Calculated properties

- CsKH<sub>2</sub>S<sub>2</sub> (Pm), -1% biaxial strain in the (100) plane: r²SCAN (remark: without LO-TO splitting) ω<sub>max</sub>(Γ) 2658 cm^-1
- Ga<sub>2</sub>NSb (Pmc2<sub>1</sub>), +1.2% uniaxial strain along [100]: PBEsol (remark: without LO-TO splitting) ω<sub>max</sub>(Γ) 561 cm^-1
- MgRuO<sub>4</sub> (Pnc2): PBEsol (remark: without LO-TO splitting) ω<sub>max</sub>(Γ) 721 cm^-1
- ScInN<sub>2</sub> (Pmmm): PET-OMAD-S (machine-learned potential) (remark: without LO-TO splitting) ω<sub>max</sub>(Γ) 596 cm^-1